Calculated properties

crystal & space group & system & functional & remark & result \\
\hline
individual Se atom on a suspended single-layer h-BN membrane with an isolated nitrogen monovacancy & - & the relaxed defect's two sides differ, and one is called the upper & RPBE-D3(0) on r2SCAN+rVV10 geometries & barely checked against measurements & binding energy (at its deepest site, against the free atom, positive if bound) 4.45 eV; energy relative to an adatom on the pristine sheet (at its deepest site) -4.04 eV \\
copper & Fm-3m & interstitial-interstitial C–H complex, 108-site cell, d(C–H) = 3.63 Å, 1 host neighbor in common, CN(C–Cu) = 6, CN(H–Cu) = 6 & PBEsol on rescaled r2SCAN geometries & not checked against measurements & binding energy (positive if they attract) -0.015 eV \\
Hf adatom on a free-standing graphene monolayer with one missing C atom & - & - & RPBE on r2SCAN+rVV10 geometries & the same calculation in r2SCAN+rVV10 missed its lab check & binding energy (at its deepest site, against the free atom, positive if bound) 7.91 eV; energy relative to the free atom (at the transition state for passing through) -2.97 eV; energy relative to an adatom on the pristine sheet (at its deepest site) -7.03 eV; energy relative to an adatom on the pristine sheet (at the transition state for passing through) -2.08 eV \\
one Cl atom on free-standing graphene with a six-atom hole (one ring) whose 6 rim atoms each carry one H & - & - & HSE06-D3(BJ) on r2SCAN+rVV10 geometries & barely checked against measurements & binding energy (at its deepest site, against the free atom, positive if bound) 1.44 eV; energy relative to ½ Cl2 (at its deepest site) -0.12 eV \\